Within PBEsol, the band of the rock of CH3 bonded to In (the higher in wavenumber of 2 such; one mode per cell) at the reacting site after the step InMe3 → InMe2* + Me* on clean Ru(0001) (1.0 nm² per periodic cell) (remark: such values missed their lab check in r2SCAN+rVV10; the product may have lower forms) is found to have a harmonic wavenumber of 703 cm⁻¹.